Calculated properties

monoclinic Pb<sub>4</sub>S<sub>2</sub>SeTe (C2)
functional: r²SCAN
a-axis lattice constant: 8.762 Å
b: 8.977 Å
cell parameter along the c axis: 7.530 Å